Q: What does r2SCAN ΔSCF on r2SCAN+rVV10 geometries give for a surface O atom (bonded to H and 2 Hf; donating an H bond to S; 0.4 Å below the adsorbate-free surface's top heavy atom) beside reacted H2S (split into SH (on Hf) and H (on O)) on bare a-HfO$_{2}$ surface (coverage = 0.84/nm2) (remark: its lab check passed, but had no case like this; one small patch, and a learned potential made the glass; other products may be lower)?
A: The O 1s BE (vs. E$_{vac}$ of the adsorbate-free surface, one-point calibration to experiment) is 536.97 eV, the O 1s core-level shift with respect to the substrate line is 1.36 eV, the O 1s XPS shift due to initial-state effects, measured from the substrate's own peak is 0.38 eV and the final-state (screening) contribution to the O 1s binding energy shift from the substrate line is 0.98 eV.